Calculated properties

3C-SiC [F-43m] | PBEsol on HSE06 bands with spin–orbit coupling | electron mobility at 300 K (mean over directions) 2040 cm²/(V s) | hole mobility at 300 K (mean over directions) 168.2 cm²/(V s); vs lab value: electron mobility 1000 cm²/(V s) (3C, low field), hole mobility 40 cm²/(V s) (3C, 298 K)